DD-r²SCAN gives the complex formed by Mg substituting for Hf and the H interstitial in ordered Hf0.5Zr0.5O2 [Pc, no. 7] (net magnetization 1 μB (q = 0), 0 μB (q = -1), metastable geometry for q = 0) (remark: one charge is never the lowest (negative U); the host also self-traps holes; from an extrapolated curve; such barriers missed their lab check, and real ones can be far lower) a classical hole-capture energy barrier from the crossing of the configuration-coordinate curves, initial charge -1 of 0.01 eV and a nonradiative hole capture barrier in the Marcus approximation, charge state -1 before capture of 0.04 eV.

r²SCAN with HSE06 band edges gives Rh substituting for Mg in rutile magnesium fluoride [P42/mnm, no. 136] (remark: less sure for a partly filled d or f shell; an unsure finite-size correction; the carriers may be the host's own; a charge may not be stable; the host's gap may be too narrow) a (2+/1+) charge transition level above the VBM of 0.96 eV and a (2+/1+) charge transition level below the CBM of 8.51 eV.